Computed values

LiAgAl2Se4 (I-4), on the lattice of LiAgGa2Se4 / HISS / elastic constant C33 63.96 GPa / elastic constant C44 29.53 GPa / Poisson's ratio (Hill average) 0.311 / longitudinal speed of sound in a polycrystal 4.257 km/s / transverse speed of sound in a polycrystal 2.228 km/s / elastic Debye temperature 257.7 K
AlGa3P2As2 (Cm, no. 8), at 3 GPa / r2SCAN meta-GGA / longest distance from Al to its first shell of neighbours 2.424 Å / change in volume -3.367 %
Hf4GaO8 (F-43m, no. 216) / SevenNet-0 (machine-learned potential) / lowest optical phonon at the zone centre (negative if imaginary) -92.38 cm⁻¹
Sn3SeTe2 (P-3m1, no. 164), -0.5% uniaxial strain along [0001] / LAK / volume 32.9 Å³ per atom
La2Sn2O7 (Fd-3m, no. 227) / DFT (PBEsol) / hole mass (harmonic mean over directions) 1.057 m_e
Pt6CuSb (P4/mmm, no. 123), P4/mmm order with 67% unlike pairs / HSEsol (remark: doubtful) / density of states within about 0.4 eV of the Fermi level 0.550 states/eV per atom
TaRhCo4 (F-43m, no. 216) / MACE-MPA-0 (machine-learned potential) / volume 12.5 Å³ per atom
Zr2TaMn3 (P4/mmm, no. 123), +0.8% uniaxial strain along [001] / DFT (PBEsol) / lattice constant a 3.090 Å / lattice constant c 9.426 Å / density 9.747 g/cm³ / mean distance to the nearest neighbour 2.667 Å / shortest distance from Zr to its first shell of neighbours 2.704 Å / longest distance from Zr to its first shell of neighbours 2.742 Å
Zr2Ti2Fe2As3 (Ima2, no. 46) / r2SCAN meta-GGA / volume 15.4 Å³ per atom
C2Cl2FNS (P212121, no. 19), +3.6% biaxial strain in the (001) plane / r²SCAN+D3(BJ) / electron effective mass 2.83 electron masses
SrGeP2O8 (C2/m, no. 12), +1.2% biaxial strain in the (001) plane / r2SCAN meta-GGA / onset of strong absorption (10 per μm) 6.207 eV / reflectance at 589 nm 6.583 % / refractive index at 589 nm 1.690 / extinction coefficient at 589 nm 0.000 / refractive index at 193 nm 1.940 / extinction coefficient at 193 nm 0.204
C6H9N3S2 (P21, no. 4), +2.4% biaxial strain in the (001) plane, other dimensions held / r²SCAN-L / electron effective mass 3.08 electron masses
Hf4B2GeZn (P-6m2, no. 187) / mBEEF / formation energy -0.41 eV per atom
Na4CdZnSn2 (C2/m, no. 12) / MACE-MPA-0 (machine-learned potential) / shear modulus (Hill average) 10.97 GPa / Young's modulus (Hill average) 28.32 GPa / Poisson's ratio (Hill average) 0.291 / longitudinal speed of sound in a polycrystal 3.143 km/s / transverse speed of sound in a polycrystal 1.707 km/s / elastic Debye temperature 186.8 K
Au2CuAgIn4Te8 (Amm2, no. 38), +3% biaxial strain in the (001) plane / DFT (PBEsol) / volume 32.3 Å³ per atom
Mn5Fe2Co3 (P4/mmm) / DFT (PBEsol) / spin polarisation near the Fermi level 79.14 % / largest spin moment on one atom 2.637 μB
Hf5Cr2N3 (R-3m, no. 166) / r2SCAN meta-GGA / formation energy -1.01 eV per atom
Zr2Ti2Cr3N7 (R3m, no. 160) / r2SCAN meta-GGA / volume 10.0 Å³ per atom
Sc2In2As3F3 (C2) / evGW0@r²SCAN / onset of strong absorption (10 per μm) 1.925 eV / reflectance at 589 nm 35.23 % / refractive index at 589 nm 3.778 / extinction coefficient at 589 nm 0.711 / refractive index at 193 nm 1.382 / extinction coefficient at 193 nm 1.541
Y3ScO6 (R-3, no. 148), +3% uniaxial strain along [0001] / r2SCAN meta-GGA / calculated band gap 5.01 eV
KAuH2S2 (Pm, no. 6) / PET-OMAD-S (machine-learned potential) / lowest optical phonon at the zone centre (negative if imaginary) 23.43 cm⁻¹
EuLiP (P63/mmc) / PET-OMat-S (machine-learned potential) / bulk modulus 46 GPa
YLuTi2O6 (P-3m1), on the lattice of YLuAl2O6 / DFT-LDA / density of states within about 0.2 eV of the Fermi level 0.563 states/eV per atom / largest spin moment on one atom 0.000 μB
Ca5N2SeS (Cm, no. 8) / DFT (PBEsol) (remark: doubtful) / hole mass (harmonic mean over directions) 0.654 m_e